Q: What does LDA give for GeSiP2 in Cm?
A: The density of states N(E) averaged over approximately E_F ± 0.2 eV is 0.192 states/eV per atom and the mean carrier speed at the Fermi energy is 13.18 10⁵ m/s.

Task: estimate the LDA result for a 2D sheet of GeSSe4Sn3Te3 (remark: doubtful).
Answer: vacuum work function 5.19 eV